Simulation summary

transition-state theory on r2SCAN+rVV10 run on bare Ru(0001), tris(acetylacetonato)ruthenium adsorbed on a full inhibitor layer of bis(dimethylamino)dimethylsilane (bound by SiMe2(NMe2)2 → SiC6H17N2* + ½ H2; 1.9 per nm²), less one molecule per cell,, 1.57 nm² cell (remark: not checked against measurements; it binds more strongly between the inhibitors; rates may be too high at low temperature; with estimated vibrations) finished: Arrhenius activation energy of molecular desorption at 250 °C = 1.22 eV, log10 of the pre-exponential for desorption of the adsorbed molecule without reaction, in s⁻¹, at 250 °C = 19.6, log10 of the first-order rate constant for molecular desorption in s⁻¹ at 150 °C = 5.0, log10 of the first-order rate constant for molecular desorption in s⁻¹ at 250 °C = 7.8, log10 of the first-order rate constant for molecular desorption in s⁻¹ at 350 °C = 9.7
transition-state theory on HSE06-D3(BJ)//r2SCAN+rVV10 run on Si(100)-2×1 fully covered by H–Si–Si–NH₂ dimers with the same orientation along the row, reaction Si-H* + MoOCl4 → Si-Cl* + MoHOCl3, surface cell area 1.18 nm², p = 10 Pa (remark: r2SCAN+rVV10 missed its lab check on sticking probabilities; an electron probably moves on adsorption; its electronic state is in doubt; with estimated vibrations) finished: log10 of the site-normalized net reaction rate in s⁻¹ at 150 °C, with competing channels neglected = 1.7, log10 of the site-normalized net reaction rate in s⁻¹ at 250 °C, with competing channels neglected = 3.7, log10 of the site-normalized net reaction rate in s⁻¹ at 350 °C, with competing channels neglected = 4.1, log10 of the site-normalized net reaction rate in s⁻¹ at 450 °C, with competing channels neglected = 4.0
optB88-vdW//r2SCAN+rVV10 run on bare W(110), inhibitor layer of pinacolborane (bound by HBpin → BC6H12O2* + ½ H2), 1.48 nm² cell (remark: r2SCAN+rVV10 missed its lab check on layers' densities and losses) finished: saturation uptake per unit area, until sites run out or further molecules gain over 1.6 eV less than the first = 2.7 molecules per nm²
transition-state theory on rev-vdW-DF2//r2SCAN+rVV10 run on bare amorphous HfO2, reaction [C6H5N]H* + MoO2Cl2 → [C6H5N]MoO2Cl* + HCl at a full inhibitor layer of aniline (bound by aniline → C6H6N* + H*; 1.7 per nm²), less one molecule per cell,, 1.19 nm² cell, gas at 10 Pa (remark: not checked against measurements; one patch of a glass that a learned potential made; the reference layer relaxed to a lower form; with estimated vibrations) finished: base-10 logarithm of the reactive sticking coefficient, 400 °C = 0.0
r2SCAN+rVV10 run on bare TiN(100), reaction RuCpEt(CO)2 → Ru(C5H5)Et(CO)* + CO* (RuCpEt(CO)2 = dicarbonyl(cyclopentadienyl)(ethyl)ruthenium) at a full inhibitor layer of bis(dimethylamino)dimethylsilane (bound by SiMe2(NMe2)2 → SiC4H12N* + C2H6N*; 1.1 per nm²), less one molecule per cell,, 1.78 nm² cell (remark: not checked against measurements; other bonds change too) finished: ΔEr for forming the adsorbed products from the non-interacting reactants = -1.08 eV
rev-vdW-DF2//r2SCAN+rVV10 run on bare Cu(111), reaction RuO4 → RuO3* + O* at a full inhibitor layer of butyltrihydroxysilane (bound by Si(nBu)(OH)3 → SiC4H11O3* + ½ H2; 5.4 per nm²), 1.48 nm² cell (remark: not checked against measurements; a higher saddle may lie on the way; from a constrained structure, not a true saddle; the inhibitors move aside, over an unknown barrier; the reference layer relaxed to a lower form) finished: transition-state energy relative to the separated reactants = 2.65 eV, activation barrier relative to the adsorbed state = 3.02 eV, ΔETS = ETS(with inhibitor) − ETS(without inhibitor), best site on each surface = 4.44 eV
transition-state theory on ωB97M-V//r2SCAN+rVV10 run on methylated amorphous SiO2 (a model of SiOCH), with 2.8 Si-CH3 and 1.4 OH per nm², reaction [C9H17N2]* + Ru(tmm)(CO)3 → [C9H17N2]Ru(tmm)(CO)2* + CO (Ru(tmm)(CO)3 = tricarbonyl(trimethylenemethane)ruthenium) at a full inhibitor layer of 1,3-diisopropylimidazol-2-ylidene (bound by IiPr + H* → C9H17N2*; 0.7 per nm²), 1.45 nm² cell, gas at 10 Pa (remark: not checked against measurements; a higher saddle may lie on the way; a product has no bond to the surface, and might desorb; an upper limit; assumes that the by-product leaves freely; from a constrained structure, not a true saddle; one patch of a glass that a learned potential made; the final products' energy is unknown; the slab may have a lower form; with estimated vibrations) finished: log10 of the site-normalized net reaction rate in s⁻¹ at 150 °C, with competing channels neglected = -23.8, log10 of the site-normalized net reaction rate in s⁻¹ at 250 °C, with competing channels neglected = -19.4, log10 of the site-normalized net reaction rate in s⁻¹ at 350 °C, with competing channels neglected = -16.3
transition-state theory on r2SCAN+rVV10 run on bare cubic TaN(100), distorted, tetraisopropoxohafnium adsorbed, slab cell with a surface area of 1.54 nm² (remark: not checked against measurements; a structure isn't fully relaxed; the ideal slab's distortion is peculiar to this cell) finished: Arrhenius activation energy of molecular desorption at 250 °C = 4.85 eV, log10 of the pre-exponential for desorption of the adsorbed molecule without reaction, in s⁻¹, at 250 °C = 23.2, log10 of the first-order rate constant for molecular desorption in s⁻¹ at 150 °C = -34.6, log10 of the first-order rate constant for molecular desorption in s⁻¹ at 250 °C = -23.5, log10 of the first-order rate constant for molecular desorption in s⁻¹ at 350 °C = -16.0, log10 of the first-order rate constant for molecular desorption in s⁻¹ at 450 °C = -10.6
transition-state theory on rev-vdW-DF2//r2SCAN+rVV10 run on (0001) facet of wurtzite-type ZnO bearing 5.6 bridging hydroxyl (OH) groups per square nanometer, reaction O-H* + Hf(NMe2)4 → O-Hf(NMe2)3* + HNMe2 (Hf(NMe2)4 = tetrakis(dimethylamido)hafnium) at a full inhibitor layer of (dimethylamino)trimethylsilane (bound by SiMe3(NMe2) + H* → SiC3H9* + C2H7N; 2.8 per nm²), less one molecule per cell,, surface cell area 1.44 nm², p = 10 Pa (remark: not checked against measurements; other bonds change too; the polar slab has an unscreened field; with estimated vibrations) finished: log10 of the site-normalized net reaction rate in s⁻¹ at 150 °C, with competing channels neglected = 0.6, log10 of the site-normalized net reaction rate in s⁻¹ at 250 °C, with competing channels neglected = -0.9, log10 of the site-normalized net reaction rate in s⁻¹ at 350 °C, with competing channels neglected = -2.0
r2SCAN+rVV10 run on bare Mo(110), reaction [C4H9S]* + MoF6 → F* + [C4H9S]MoF5* at a full inhibitor layer of butanethiol (bound by BuSH → C4H9S* + ½ H2; 5.9 per nm²), 1.54 nm² cell (remark: not checked against measurements; from a constrained structure, not a true saddle; the top may be a constrained point on the way into the layer) finished: transition-state energy relative to the separated reactants = 0.09 eV
optB88-vdW//r2SCAN+rVV10 run on amorphous Al₂O₃ surface with an OH density of 7.2 nm⁻², reaction SiHCl3 → SiHCl2* + Cl* (with one of the surface's OH pulled off it and onto the Si, so that the unit has no bond to the surface), slab cell with a surface area of 1.11 nm² (remark: not checked against measurements; a product has no bond to the surface, and might desorb; one patch of a glass that a learned potential made; other bonds change too; the slab has a lower form) finished: ΔEr for forming the adsorbed products from the non-interacting reactants = -1.06 eV
r2SCAN+rVV10 run on β-Si3N4(0001) with 6.0 OH and 6.0 NH per nm², carrying the product of O-H* + Ru(cymene)(chd) → O-Ru(cymene)(chd·H)*, H2 adsorbed, 1.50 nm² cell (remark: not checked against measurements; the slab has a lower form) finished: molecular adsorption energy (negative if bound) = -0.09 eV
transition-state theory on optB88-vdW//r2SCAN+rVV10 run on hydrogen-passivated Si₀.₅Ge₀.₅(100)-(2×1) surface with a single H on every dimer atom, reaction Ge-H* + MoCl5 → Ge-MoCl4* + HCl, surface cell area 1.22 nm², p = 10 Pa (remark: r2SCAN+rVV10 missed its lab check on sticking probabilities; one random arrangement of the alloy) finished: log10 of the site-normalized net reaction rate in s⁻¹ at 150 °C, with competing channels neglected = 3.7, log10 of the site-normalized net reaction rate in s⁻¹ at 250 °C, with competing channels neglected = 3.0, log10 of the site-normalized net reaction rate in s⁻¹ at 350 °C, with competing channels neglected = 2.5, log10 of the site-normalized net reaction rate in s⁻¹ at 450 °C, with competing channels neglected = 2.2
transition-state theory on HSE06-D3(BJ)//r2SCAN+rVV10 run on amorphous MoO3 with 4.1 OH per nm² (a model of molybdenum's native oxide), bis(ethylcyclopentadienyl)ruthenium adsorbed on a full inhibitor layer of butylphosphonic acid (bound by BuPO3H2 + OH* → PC4H10O3* + H2O; 3.4 per nm²), less one molecule per cell,, 1.46 nm² cell (remark: not checked against measurements; its electronic state is in doubt; may be too low, as electrons probably enter the slab's coarsely sampled conduction band; one patch of a glass that a learned potential made; the reference layer relaxed to a lower form; with estimated vibrations) finished: Arrhenius activation energy of molecular desorption at 250 °C = 0.82 eV, log10 of the first-order rate constant for molecular desorption in s⁻¹ at 150 °C = 8.4, log10 of the first-order rate constant for molecular desorption in s⁻¹ at 250 °C = 10.3, log10 of the first-order rate constant for molecular desorption in s⁻¹ at 350 °C = 11.6
rev-vdW-DF2//r2SCAN+rVV10 run on Cu2O(100) with 5.6 bridging OH per nm² (a model of copper's native oxide), carrying the product of O-H* + WCl5 → O-WCl4* + HCl, H2 adsorbed, 1.43 nm² cell (remark: not checked against measurements) finished: molecular adsorption energy (negative if bound) = 0.09 eV
ωB97M-V//r2SCAN+rVV10 run on hydroxylated m-ZrO₂(1̄11) with 4.5 bridging OH/nm², reaction Si(nPr)(OMe)3 → Si(nPr)(OMe)2* + OMe* (with one of the surface's OH pulled off it and onto the Si; Si(nPr)(OMe)3 = trimethoxy(propyl)silane), slab cell with a surface area of 1.33 nm² (remark: not checked against measurements) finished: ΔEr for forming the adsorbed products from the non-interacting reactants = -1.98 eV